Calculated properties

r²SCAN gives a Zn atom (neighbours O at 1.95 and 2.02 Å; H at 1.75 Å; nearest metal In at 2.54 Å; 1.55 Å from the defect) at an O vacancy holding one H (charge -1; as H on metal; the missing O was bonded to 2 In, 1 Ga and 1 Zn; nearest metals Zn at 1.6 Å, In at 2.0 Å, In at 2.7 Å, Ga at 3.3 Å and Zn at 3.4 Å) in low-density a-InGaZnO<sub>4</sub> (ρ = 5.53 g/cm³) (remark: not checked against measurements; a learned potential made the glass; metals trap two of the electrons, and in HSE06 such forms are almost never as stable as charge +1; includes a lasting rearrangement of the glass; without the cell's charged background, about 0.2 eV higher per unit of positive charge; with the core hole its sign may differ) an initial-state Zn 1s core-level shift (CLS) from the mean Zn binding energy in the defect-free film of 0.92 eV and a change in the atom's initial-state Zn 1s binding energy on introducing the defect of -0.12 eV. r²SCAN gives a Zn atom (bonded to 4 O; 3.62 Å from the defect) at an O vacancy (charge +2; the missing O was bonded to 3 In and 1 Zn; nearest metals Zn at 1.7 Å, In at 2.6 Å, In at 2.7 Å, In at 2.8 Å and Zn at 3.2 Å) in amorphous indium zinc oxide with an atomic In:Zn ratio of 1:3 (remark: not checked against measurements; a learned potential made the glass; includes a lasting rearrangement of the glass; without the cell's charged background, about 0.2 eV higher per unit of positive charge; with the core hole its sign may differ) an initial-state Zn 1s core-level shift (CLS) from the mean Zn binding energy in the defect-free film of -0.23 eV and a change in the atom's initial-state Zn 1s binding energy on introducing the defect of -0.32 eV. r²SCAN gives a Zn atom (neighbours O at 1.90, 1.90, 2.04 and 2.22 Å; nearest metal Zn at 2.88 Å; 2.04 Å from the defect) at an O vacancy (charge +2; the missing O was bonded to 1 In and 3 Zn; nearest metals Zn at 2.0 Å, In at 2.3 Å, Zn at 2.4 Å, Zn at 2.5 Å and In at 3.6 Å) in amorphous In-Ga-Zn-O (In:Ga:Zn = 5:1:6) (remark: not checked against measurements; a learned potential made the glass; without the cell's charged background, about 0.2 eV higher per unit of positive charge; with the core hole its sign may differ) an initial-state Zn 1s core-level shift (CLS) from the mean Zn binding energy in the defect-free film of 0.83 eV and a change in the atom's initial-state Zn 1s binding energy on introducing the defect of 1.17 eV. r²SCAN gives a Zn atom (bonded to 5 O; 3.74 Å from the defect) at an O vacancy holding two H (charge +2; as one H on metal and a hydroxyl; the missing O was bonded to 1 In, 1 Ga and 2 Zn; nearest metals Ga at 1.9 Å, Zn at 2.0 Å, Zn at 2.2 Å, In at 3.1 Å and Ga at 3.5 Å) in amorphous In-Ga-Zn-O (In:Ga:Zn = 1:3:6) (remark: not checked against measurements; a learned potential made the glass; without the cell's charged background, about 0.2 eV higher per unit of positive charge; with the core hole its sign may differ) an initial-state Zn 1s core-level shift (CLS) from the mean Zn binding energy in the defect-free film of -0.01 eV and a change in the atom's initial-state Zn 1s binding energy on introducing the defect of 0.06 eV. r²SCAN gives a Zn atom (neighbours O at 1.92, 1.94 and 2.14 Å; H at 1.68 Å; nearest metal Zn at 3.05 Å; 1.68 Å from the defect) at an O vacancy holding one H (charge +1; as H on metal; the missing O was bonded to 2 Ga and 2 Zn; nearest metals Zn at 1.8 Å, Zn at 2.0 Å, Ga at 2.5 Å, Zn at 3.0 Å and Ga at 3.0 Å) in amorphous gallium zinc oxide with an atomic Ga:Zn ratio of 1:1 (remark: not checked against measurements; a learned potential made the glass; without the cell's charged background, about 0.2 eV higher per unit of positive charge; with the core hole its sign may differ) an initial-state Zn 1s core-level shift (CLS) from the mean Zn binding energy in the defect-free film of 0.39 eV and a change in the atom's initial-state Zn 1s binding energy on introducing the defect of 0.11 eV. r²SCAN gives a Zn atom (bonded to 4 O and 1 H; to 4 O without the defect; 2.05 Å from the defect) at interstitial H (charge -1; as H on metal; nearest metals Ga at 1.6 Å, Zn at 2.1 Å, Ga at 2.7 Å, Ga at 3.1 Å and Ga at 3.2 Å) in amorphous In-Ga-Zn-O (In:Ga:Zn = 1:2:1) (remark: not checked against measurements; a learned potential made the glass; usually not the lowest form at this charge; includes a lasting rearrangement of the glass; without the cell's charged background, about 0.2 eV higher per unit of positive charge; with the core hole its sign may differ) an initial-state Zn 1s core-level shift (CLS) from the mean Zn binding energy in the defect-free film of 0.29 eV and a change in the atom's initial-state Zn 1s binding energy on introducing the defect of 0.48 eV. r²SCAN gives a Zn atom (bonded to 3 O; 3.77 Å from the defect) at interstitial H (charge -1; as H on metal; nearest metals Zn at 1.6 Å, Zn at 2.0 Å, Ga at 2.5 Å, In at 3.2 Å and In at 3.2 Å) in amorphous In-Ga-Zn-O (In:Ga:Zn = 4:2:3) (remark: not checked against measurements; a learned potential made the glass; usually not the lowest form at this charge; without the cell's charged background, about 0.2 eV higher per unit of positive charge; with the core hole its sign may differ) an initial-state Zn 1s core-level shift (CLS) from the mean Zn binding energy in the defect-free film of 0.84 eV and a change in the atom's initial-state Zn 1s binding energy on introducing the defect of -0.01 eV. r²SCAN gives a Zn atom (bonded to 4 O; 3.95 Å from the defect) at an O vacancy (charge 0; the missing O was bonded to 3 In and 1 Zn; nearest metals In at 1.8 Å, Zn at 1.8 Å, In at 2.2 Å, In at 2.9 Å and Zn at 3.7 Å) in amorphous In-Ga-Zn-O (In:Ga:Zn = 1:1:2) (remark: not checked against measurements; a learned potential made the glass; with the core hole its sign may differ) an initial-state Zn 1s core-level shift (CLS) from the mean Zn binding energy in the defect-free film of 0.14 eV and a change in the atom's initial-state Zn 1s binding energy on introducing the defect of 0.09 eV. r²SCAN predicts that a Zn atom (bonded to 4 O; 3.54 Å from the defect) at interstitial H (charge -1; as a hydroxyl; nearest metals Ga at 2.3 Å, Zn at 2.5 Å, In at 2.7 Å, In at 2.8 Å and Zn at 2.8 Å) in amorphous In-Ga-Zn-O (In:Ga:Zn = 2:1:1) (remark: not checked against measurements; a learned potential made the glass; it may ionize in a larger cell; metals trap two of the electrons, and in HSE06 such forms are almost never as stable as charge +1; includes a lasting rearrangement of the glass; without the cell's charged background, about 0.2 eV higher per unit of positive charge; with the core hole its sign may differ) has an initial-state Zn 1s core-level shift (CLS) from the mean Zn binding energy in the defect-free film of 0.40 eV and a change in the atom's initial-state Zn 1s binding energy on introducing the defect of 0.21 eV. r²SCAN gives a Zn atom (bonded to 4 O; 2.43 Å from the defect) at an O vacancy (charge +2; the missing O was bonded to 1 In and 3 Zn; nearest metals Zn at 2.4 Å, Zn at 2.4 Å, Zn at 2.4 Å, In at 2.6 Å and Zn at 3.1 Å) in amorphous In-Ga-Zn oxide (In:Ga:Zn = 1:1:4) (remark: not checked against measurements; a learned potential made the glass; includes a lasting rearrangement of the glass; without the cell's charged background, about 0.2 eV higher per unit of positive charge; with the core hole its sign may differ) an initial-state Zn 1s core-level shift (CLS) from the mean Zn binding energy in the defect-free film of 0.37 eV and a change in the atom's initial-state Zn 1s binding energy on introducing the defect of 0.07 eV. r²SCAN gives a Zn atom (bonded to 4 O; 3.55 Å from the defect) at an O vacancy (charge +2; the missing O was bonded to 2 In and 2 Zn; nearest metals Zn at 1.8 Å, In at 2.3 Å, Zn at 2.9 Å, In at 2.9 Å and Zn at 3.2 Å) in amorphous In-Ga-Zn-O (In:Ga:Zn = 2:1:2) (remark: not checked against measurements; a learned potential made the glass; without the cell's charged background, about 0.2 eV higher per unit of positive charge; with the core hole its sign may differ) an initial-state Zn 1s core-level shift (CLS) from the mean Zn binding energy in the defect-free film of -0.22 eV and a change in the atom's initial-state Zn 1s binding energy on introducing the defect of -0.09 eV. r²SCAN gives a Zn atom (with a share of the trapped electrons; neighbours O at 1.98, 2.00 and 2.13 Å; nearest metal Zn at 2.56 Å; 1.74 Å from the defect) at an O vacancy (charge 0; the missing O was bonded to 4 Zn; nearest metals Zn at 1.7 Å, Zn at 1.9 Å, Zn at 2.1 Å, Zn at 2.8 Å and Zn at 2.9 Å) in amorphous indium zinc oxide with an atomic In:Zn ratio of 1:5 (remark: not checked against measurements; a learned potential made the glass; it may ionize in a larger cell; with the core hole its sign may differ) an initial-state Zn 1s core-level shift (CLS) from the mean Zn binding energy in the defect-free film of 0.53 eV and a change in the atom's initial-state Zn 1s binding energy on introducing the defect of 0.66 eV. r²SCAN predicts that a Zn atom (bonded to 4 O; 3.40 Å from the defect) at an O vacancy (charge +2; the missing O was bonded to 3 In and 2 Zn; nearest metals In at 2.0 Å, In at 2.4 Å, Zn at 2.5 Å, Zn at 2.7 Å and In at 2.7 Å) in amorphous In-Zn oxide (In:Zn = 1:1) (remark: not checked against measurements; a learned potential made the glass; without the cell's charged background, about 0.2 eV higher per unit of positive charge; with the core hole its sign may differ) has an initial-state Zn 1s core-level shift (CLS) from the mean Zn binding energy in the defect-free film of 0.18 eV and a change in the atom's initial-state Zn 1s binding energy on introducing the defect of 0.23 eV. r²SCAN gives a Zn atom (bonded to 4 O; 3.47 Å from the defect) at an O vacancy (charge +2; the missing O was bonded to 1 Ga and 2 Zn; nearest metals Zn at 2.4 Å, Zn at 2.5 Å, Ga at 2.7 Å, In at 2.9 Å and Ga at 3.4 Å) in amorphous In-Ga-Zn-O (In:Ga:Zn = 5:1:3) (remark: not checked against measurements; a learned potential made the glass; without the cell's charged background, about 0.2 eV higher per unit of positive charge; with the core hole its sign may differ) an initial-state Zn 1s core-level shift (CLS) from the mean Zn binding energy in the defect-free film of 0.59 eV and a change in the atom's initial-state Zn 1s binding energy on introducing the defect of 0.04 eV. r²SCAN predicts that a Zn atom (bonded to 4 O; 3.57 Å from the defect) at interstitial H (charge -1; as H on metal; nearest metals Zn at 1.6 Å, Zn at 1.7 Å, Zn at 2.9 Å, Ga at 3.0 Å and Zn at 3.2 Å) in amorphous gallium zinc oxide with an atomic Ga:Zn ratio of 1:2 (remark: not checked against measurements; a learned potential made the glass; usually not the lowest form at this charge; without the cell's charged background, about 0.2 eV higher per unit of positive charge; with the core hole its sign may differ) has an initial-state Zn 1s core-level shift (CLS) from the mean Zn binding energy in the defect-free film of 0.10 eV and a change in the atom's initial-state Zn 1s binding energy on introducing the defect of 0.06 eV.